Computed values

According to SevenNet-0 (machine-learned potential), CeLaCd₃Pb₃ (P-4m2, #115) has an elastic constant C44 of 22.48 GPa, a Poisson's ratio (Hill average) of 0.358, a longitudinal speed of sound in a polycrystal of 2.852 km/s, a transverse speed of sound in a polycrystal of 1.342 km/s and an elastic Debye temperature of 147.9 K.
At the PET-OMat-S (machine-learned potential) level, Hf₂ZrGe₂ (P4/mbm, #127) (keeping the Hf₂VGe₂ lattice) shows an elastic constant C44 of 115.1 GPa, a Poisson's ratio (Hill average) of 0.281, a longitudinal speed of sound in a polycrystal of 5.332 km/s, a transverse speed of sound in a polycrystal of 2.941 km/s and an elastic Debye temperature of 376.3 K.
According to MACE-MPA-0 (machine-learned potential), KZn₄P₃ (R-3m, #166) has an elastic constant C44 of 18.49 GPa, a Poisson's ratio (Hill average) of 0.282, a longitudinal speed of sound in a polycrystal of 4.353 km/s, a transverse speed of sound in a polycrystal of 2.398 km/s and an elastic Debye temperature of 290.1 K.
According to PBEsol, Sc₂PdZn (Fm-3m, #225) has an elastic constant C44 of 51.72 GPa, a Poisson's ratio (Hill average) of 0.323, a longitudinal speed of sound in a polycrystal of 5.089 km/s, a transverse speed of sound in a polycrystal of 2.600 km/s and an elastic Debye temperature of 332.5 K.
At the r²SCAN level, HfMgTi₂As₂ (I4mm, #107) shows an elastic constant C44 of 54.88 GPa, a Poisson's ratio (Hill average) of 0.314, a longitudinal speed of sound in a polycrystal of 5.030 km/s, a transverse speed of sound in a polycrystal of 2.619 km/s and an elastic Debye temperature of 335.2 K.
According to MACE-MPA-0 (machine-learned potential), Zr4CN (I-4m2) has an elastic constant C44 of 82.05 GPa, a Poisson's ratio (Hill average) of 0.280, a longitudinal speed of sound in a polycrystal of 6.112 km/s, a transverse speed of sound in a polycrystal of 3.378 km/s and an elastic Debye temperature of 438.1 K.
At the PET-OMAD-S (machine-learned potential) level, Tl2Te (P-3m1) shows an elastic constant C44 of 24.00 GPa, a Poisson's ratio (Hill average) of 0.246, a longitudinal speed of sound in a polycrystal of 2.143 km/s, a transverse speed of sound in a polycrystal of 1.243 km/s and an elastic Debye temperature of 127.4 K.
According to PET-OMat-S (machine-learned potential), ZnLi₂SiTe₄ (I-42m, #121) has an elastic constant C44 of 15.51 GPa, a Poisson's ratio (Hill average) of 0.287, a longitudinal speed of sound in a polycrystal of 3.381 km/s, a transverse speed of sound in a polycrystal of 1.848 km/s and an elastic Debye temperature of 198.7 K.
According to SevenNet-l3i5 (machine-learned potential), Pb2LaTaO6 (R-3) has an elastic constant C44 of 41.21 GPa, a Poisson's ratio (Hill average) of 0.337, a longitudinal speed of sound in a polycrystal of 3.917 km/s, a transverse speed of sound in a polycrystal of 1.944 km/s and an elastic Debye temperature of 258.1 K.
At the r²SCAN level, Ga₂AlAs₂Sb (P3m1, #156) shows an elastic constant C44 of 32.23 GPa, a Poisson's ratio (Hill average) of 0.249, a Vickers hardness (empirical estimate) of 5.795 GPa, a longitudinal speed of sound in a polycrystal of 4.860 km/s, a transverse speed of sound in a polycrystal of 2.808 km/s and an elastic Debye temperature of 317.8 K.
At the PET-MAD-S 1.6+D3(BJ) (machine-learned potential) level, ordered ZnS₀.₅Te₀.₅ (I-42d, #122) shows an elastic constant C44 of 39.54 GPa, a Poisson's ratio (Hill average) of 0.300, a longitudinal speed of sound in a polycrystal of 4.372 km/s, a transverse speed of sound in a polycrystal of 2.337 km/s and an elastic Debye temperature of 272.3 K.
According to MACE-MPA-0 (machine-learned potential), IrCo₂NiAl₄ (R-3m, #166) has an elastic constant C44 of 74.99 GPa, a Poisson's ratio (Hill average) of 0.300, a longitudinal speed of sound in a polycrystal of 6.245 km/s, a transverse speed of sound in a polycrystal of 3.338 km/s and an elastic Debye temperature of 480.6 K.
According to PET-OMAD-S (machine-learned potential), Ti₄P₅ (I4/m, #87) has an elastic constant C44 of 35.07 GPa, a Poisson's ratio (Hill average) of 0.228, a longitudinal speed of sound in a polycrystal of 6.277 km/s, a transverse speed of sound in a polycrystal of 3.725 km/s and an elastic Debye temperature of 490.5 K.
According to MACE-MPA-0 (machine-learned potential), LuMnRuGe₂ (I-4m2, #119) has an elastic constant C44 of 51.70 GPa, a Poisson's ratio (Hill average) of 0.356, a longitudinal speed of sound in a polycrystal of 4.526 km/s, a transverse speed of sound in a polycrystal of 2.141 km/s and an elastic Debye temperature of 279.4 K.
According to MACE-MPA-0+D3(BJ) (machine-learned potential), CdHgZn₄S₆ (P3m1, #156) has an elastic constant C44 of 14.81 GPa, a Poisson's ratio (Hill average) of 0.362, a longitudinal speed of sound in a polycrystal of 4.404 km/s, a transverse speed of sound in a polycrystal of 2.048 km/s and an elastic Debye temperature of 247.3 K.
According to r²SCAN, Mg₂Cu (Fm-3m, #225) has an elastic constant C44 of 9.20 GPa, a Poisson's ratio (Hill average) of 0.375, a longitudinal speed of sound in a polycrystal of 4.671 km/s, a transverse speed of sound in a polycrystal of 2.090 km/s and an elastic Debye temperature of 258.0 K.